orthorhombic intermetallic BaIr2In5 (space group Immm) / MACE-MPA-0 (machine-learned potential) / formation enthalpy -0.31 eV atom⁻¹
orthorhombic intermetallic GaAlBi2 (space group Pmm2) / BEEF-vdW / formation enthalpy 0.05 eV atom⁻¹
rhombohedral Ga5Al2As5Sb2 (space group R3m) / PET-OMAD-S+D3(BJ) (machine-learned potential) / formation enthalpy -0.19 eV atom⁻¹
triclinic ScICl (space group P-1) / r2SCAN+D3(BJ) (remark: doubtful: it includes the strain energy of another functional's geometry) / formation enthalpy -1.86 eV atom⁻¹
monoclinic HgCdSSe (space group Cm) / DFT-HSE06 / formation enthalpy -0.50 eV atom⁻¹
tetragonal strontium bismuth selenide Sr4Bi2Se (space group I4/mmm) / TM (remark: doubtful: it includes the strain energy of another functional's geometry) / formation enthalpy -1.12 eV atom⁻¹
Ca5In (space group C2/m) / DFT-PBEsol / formation enthalpy -0.16 eV atom⁻¹
orthorhombic BAl3N2As2 (space group Cmm2) / PET-OMat-S (machine-learned potential) / formation enthalpy -0.36 eV atom⁻¹